vdW-DF3-opt1 gives ordered CuGaSe₀.₅S₀.₅Te (space group C2) a formation enthalpy of -0.35 eV per atom.
MACE-MPA-0 (machine-learned potential) predicts that Au2ZnSiTe4 (space group I-4) has a formation enthalpy of -0.15 eV per atom.
MS1 predicts that Mg3VRh4 (space group P4/mmm) has a formation enthalpy of -0.57 eV per atom.
MACE-MPA-0 (machine-learned potential) predicts that ordered PbGe₀.₇₅Sn₀.₂₅ (space group Cm) (remark: doubtful: it relaxed to a cell whose proportions differ from the given one's by over 8%) has a formation enthalpy of 0.23 eV per atom.
PBEsol gives YSi2 (space group I4/mmm) a formation enthalpy of -0.30 eV per atom.
optB88-vdW gives BaAu2SnS2Se2 (space group C2) (remark: doubtful: it includes the strain energy of another functional's geometry) a formation enthalpy of -0.79 eV per atom.
PBEsol predicts that CuIrAg (space group P4/nmm) has a formation enthalpy of 0.26 eV per atom.
r2SCAN predicts that InCu₂Mg₃ (space group P4/mmm) has a formation enthalpy of -0.08 eV per atom.
PBEsol predicts that ordered Ba₀.₅Sr₀.₅Li₂ (space group Immm) has a formation enthalpy of 0.06 eV per atom.
HSE06 predicts that PbHfSi₂CGe₃ (space group Cm) has a formation enthalpy of 0.34 eV per atom.
PBEsol gives Ir₂MoTa (space group Cmmm) a formation enthalpy of -0.45 eV per atom.
r2SCAN gives ordered In₀.₂Ga₀.₆Al₀.₂Sb (space group R3m) a formation enthalpy of -0.23 eV per atom.
TM predicts that NiTaSi (space group F4̄3m) has a formation enthalpy of -0.35 eV per atom.
HSE06 predicts that RhKS₂ (space group R3̄m) has a formation enthalpy of -0.65 eV per atom.
r²SCAN+rVV10 predicts that WNbSiC₃ (space group P3m1) has a formation enthalpy of 0.16 eV per atom.
r2SCAN predicts that MnTi₂B₂ (space group Cmmm) has a formation enthalpy of -0.72 eV per atom.